According to B2GP-PLYP-D3(BJ)//ωB97X-D3(BJ), gaseous Zn(nBu) (name: butylzinc) (remark: not checked against measurements) has a VIE of 6.89 eV, an adiabatic ionization potential of 6.74 eV, a vertical electron affinity of 0.64 eV, an EA_ad of 0.74 eV and a vertical detachment energy of the anion of 0.81 eV.

At the r2SCAN-D4//ωB97X-D3(BJ) level, the gas-phase ion-pair formation e⁻ + ZrCl3(StBu) → ZrCl2(StBu)⁺ + Cl⁻ + e⁻ (remark: not checked against measurements) shows a thermochemical reaction threshold ΔE(0 K) of 7.99 eV.

At the transition-state theory with Eckart tunneling on ωB97M-V//ωB97X-D3(BJ) level, the gas-phase reaction HfCp2Cl2 + SiH(OSiH3)3 → Hf(Si(OSiH3)3)Cp2Cl + HCl (second reactant: a molecular model of a hydride; surface modeled: silica) (remark: not checked against measurements) shows a decadic logarithm of the fraction of reactive collisions in the infinite-pressure limit at 100 °C of -35.2, a decadic logarithm of the fraction of reactive collisions in the infinite-pressure limit at 200 °C of -29.3, a decadic logarithm of the fraction of reactive collisions in the infinite-pressure limit at 300 °C of -25.4 and a decadic logarithm of the fraction of reactive collisions in the infinite-pressure limit at 400 °C of -22.7.

According to r2SCAN+rVV10, a C atom (in C2H6N; bonded to 3 H and N; one of 2 alike) of reacted Mo(NMe2)4 (split into C6H18MoN3 (on O) and C2H6N (on Si)) on dehydrated amorphous SiO2 with strained, exposed Si sites and 1.4 free OH/nm² (coverage 0.69 × 10¹⁴ cm⁻²) (remark: one small patch, and a learned potential made the glass; the surface is metastable, as it has a lower form; other products may be lower) has a length of the shortest carbon–hydrogen bond of 1.09 Å, a largest bonded C–H distance of 1.10 Å, an internuclear distance of the carbon-nitrogen bond of 1.45 Å and a height z (z = 0 at the top heavy atom of the adsorbate-free surface) of 0.9 Å.

According to DFT-r2SCAN, an In atom (with a share of the trapped electrons; neighbours O at 2.12, 2.14, 2.25 and 2.32 Å; nearest metal Zn at 2.62 Å; 3.66 Å from the defect) at interstitial H (charge -1; as a hydroxyl; nearest metals Zn at 2.4 Å, In at 2.6 Å, Zn at 2.6 Å, In at 2.7 Å and Zn at 2.9 Å) in amorphous In-Ga-Zn-O (In:Ga:Zn = 5:1:3) (remark: a learned potential made the glass; it may ionize in a larger cell; metals trap two of the electrons, and in HSE06 such forms are almost never as stable as charge +1; includes a lasting rearrangement of the glass) has a change in atomic-sphere s occupancy Δn_s (same atom, with the defect minus without) of 0.13.

At the HSE06-D3(BJ)//r2SCAN+rVV10 level, the reaction C5H7O2* + H* → Hacac at a full inhibitor layer of acetylacetone (enol) (bound by Hacac + OH* → C5H7O2* + H2O; 3.0 per nm²) on hydroxylated monoclinic ZrO2(-111), with 4.5 bridging OH per nm² (1.33 nm² cell) (remark: r2SCAN+rVV10 missed its lab check on layers' densities and losses; a higher saddle may lie on the way; from a constrained structure, not a true saddle) shows a barrier height of 2.74 eV.

At the DFT-r2SCAN level, diffusion of the Al self-interstitial along the Σ5 (210)[001] symmetric tilt grain boundary in L12 Al3Sc (remark: not checked against measurements) shows a migration energy barrier in the [001] direction of 0.21 eV, a migration energy barrier in the [1-20] direction of 1.69 eV, an excess migration barrier over bulk for the easiest direction of 0.14 eV and a migration barrier in the easiest direction minus the bulk's, plus the segregation energy of -2.44 eV.

At the r2SCAN + harmonic transition-state theory level, a regular Ga-O bond near the interface of amorphous Al2O3 on amorphous InGa3Zn2O8 (1.3 Å into the amorphous Al2O3 from interface 1, total charge 0, reaction: among the atoms of Ga-O + H2, a step that breaks H-H and forms O-H and Al-H) (remark: one path at one site in one model; a more direct path may be much lower; a higher saddle may be missing; only H's modes are counted; no tunnelling; not checked against measurements) shows a factor by which the forward reaction is faster with hydrogen than with deuterium at 125 °C of 1.3, a factor by which the forward reaction is faster with hydrogen than with deuterium at 400 °C of 1.4, a deuterium kinetic isotope effect (k_H/k_D) for the backward reaction at 125 °C of 1.4 and a deuterium kinetic isotope effect (k_H/k_D) for the backward reaction at 400 °C of 1.3.

At the r2SCAN+rVV10 level, a pseudomorphic Nb overlayer on W(100) (3-ML overlayer) (remark: the slab's magnetism may be an artefact) shows a work function, φ of 4.02 eV, a shortest adlayer–W(substrate) interatomic distance, first adlayer of 2.80 Å, a first-layer Bader charge per atom of 0.43 e, a top-layer spin magnetic moment per atom (Hirshfeld, absolute value) of 0.01 Bohr magnetons and an ε_d − E_F (top layer) of 0.64 eV.

According to transition-state theory on r2SCAN+rVV10, the reaction Si-OH + H2 → Si-H + H2O of one molecule with one Si-OH bond in amorphous Si36O75H6 cell representing SiO2 with one OH per six silicon atoms (reaction at Si in 4-fold O coordination, cleaving a representative 1.62 Å bond to O that links 1 H and 1 Si at an angle of 116°) (remark: not checked against measurements; the glass is a bond-switching model; no tunnelling or back reaction) has a log₁₀ A (pre-exponential factor A in s⁻¹, with zero-point correction, 25 °C) of 11.7, a log₁₀ of the elementary-step rate constant in s⁻¹ once the molecule has reached the bond, at 400 °C of -4.5, a log₁₀ of the pseudo-first-order rate constant per bond in s⁻¹, in equilibrium with gas at 1 bar and 400 °C of -11.1, a log₁₀ A (pre-exponential factor A in s⁻¹, with zero-point correction, 400 °C) of 11.5, a log₁₀ of the elementary-step rate constant in s⁻¹ once the molecule has reached the bond, at 900 °C of 2.2 and a log₁₀ of the pseudo-first-order rate constant per bond in s⁻¹, in equilibrium with gas at 1 bar and 900 °C of -3.7.

At the DD-RSH-CAM level, a substitutional tungsten impurity at the aluminum site (W(Al)) in cubic aluminum phosphide shows a ZPL position for hole capture by a center of charge 0 of 1.73 eV, a relaxation energy for hole capture in charge state 0 of 0.24 eV, an average phonon energy for hole capture in charge state 0 of 43 meV, a Huang–Rhys factor S (lower bound, hole capture, q = 0) of 5.6, a classical activation barrier to radiationless hole capture at a centre of charge 0 of 2.36 eV and a vertical emission energy for radiative hole capture by the 0 state of 1.50 eV.

At the DFT-r2SCAN level, an interstitial O2 molecule in amorphous In-Ga-Zn oxide (In:Ga:Zn = 1:3:6) (at a site beside a void where it rests at charge 0 as a triplet O2 molecule, with O bonded to no metal, and O bonded to no metal) (remark: a learned potential made the glass; not checked against measurements, and a related check on crystals missed; one site in one model; includes a lasting rearrangement of the glass) shows a (2-/0) transition level below the conduction band of 1.05 eV and a (2-/-) double acceptor level below the conduction band of 1.31 eV.